Calculated properties

DFT-r2SCAN run on P42/nmc-phase Hf₀.₅Zr₀.₅O₂ whose cation sites are 6.25% Sc and whose anion sites are 3.12% Cl, stress-free, one quasi-random Hf15Zr15Sc2O62Cl2 cell (remark: not checked against measurements; the tetragonal cell is distorted, and is tetragonal only on average) finished: average high-frequency dielectric constant ε∞ = 4.84
DFT-r2SCAN run on GaAl₃P₄ (P4̄3m), Y incorporated on the Ga sublattice (YGa), an ordered alloy finished: closest yttrium–phosphorus distance, charge state 0 = 2.66 Å, Δr(Y) from the lattice site, q = 0 = 0.03 Å
rev-vdW-DF2 run on solid In2(hmds)4Cl2, molecular crystal, space group P-1, 2 formula units per primitive cell finished: crystal density = 1.385 g cm⁻³
HSE06+D3(BJ)//r2SCAN+rVV10 run on single In atom adsorbed on 4H-SiC(0001) whose top-layer Si atoms each carry one H, unreacted with the surface (remark: the same calculation in r2SCAN+rVV10 missed its lab check) finished: binding energy relative to the free atom (positive = bound) = 0.56 eV
DFT-HSE06 run on Si, In-Cr pair (In_{Si}–Crᵢ), charge +1, spin 2, about Cs symmetry, nucleus: Si with 4 Si at 2.32 to 2.36 Å, 4.84 Å from the atom with the most spin, mean of 2 alike (remark: the isotropic part lacks core polarization) finished: eigenvalue of A(²⁹Si) closest to zero = -4.69 MHz, ²⁹Si hyperfine parameter A2 (principal values ordered by magnitude) = -4.80 MHz, silicon-29 hyperfine interaction along the principal axis of strongest coupling = -5.27 MHz
HSE06 ΔSCF on r2SCAN+rVV10 geometries run on hydroxylated monoclinic HfO2(-111), with 2.3 terminal OH and 2.3 bridging OH per nm², C atom (in C9H16HfN2; bonded to 2 H, N and Hf) of the adsorbed product of the step O-Hf(C5H5)(NMe2)2* + O → O-Hf(C5H5)(NMe2)(NMeCH2)* + OH (earlier: HfCp(NMe2)3 binds at O-H and loses NMe2 as HNMe2), coverage 0.76 per nm² (remark: its lab check passed, but had no case like this; the product may have lower forms) finished: C 1s core ionization energy (relative to the vacuum level of the surface with no adsorbate, calibrated using one experimental peak) = 289.67 eV
DFT-r2SCAN run on Pd2Si (P-62m), free-standing 1.25 nm thick (0001) film, 7 atomic layers, both faces Pd/Si-terminated and cut 1.75 Å above the next Pd/Si layer, 300 K, current along [11-20], by projection on atomic spheres finished: ballistic conductance projected onto layer 7 from the top (Pd + Si), normalized to the total = 15.9 %
HSE06 + transition-state theory with r2SCAN prefactors run on V_O filled by two H in amorphous In-Ga-Zn-O, In:Ga:Zn = 1:3:6, mean over sites (remark: a learned potential made the glass; not checked against measurements; a larger cell would probably lower r2SCAN's barrier at some sites) finished: log10 of the per-second rate, lowest barrier, for 2 M–H → H₂ at charge 0 and 100 °C = -2.5, log10 of the per-second rate, lowest barrier, for 2 M–H → H₂ at charge 0 and 250 °C = 2.0, log10 of the per-second rate, lowest barrier, for 2 M–H → H₂ at charge 0 and 400 °C = 4.5